crystal, symmetry, functional, ΔE_f [eV/atom]
Cu₂Na₄S₃, C2/m, DFT-r2SCAN, -0.92
Ti₂ScLiO₆, R3, DFT-r2SCAN, -3.33
BeCu₄Se₄, P4̄2m, DFT-r2SCAN, -0.25
RuTiO₄, Pbcn, r²SCAN+U, -2.25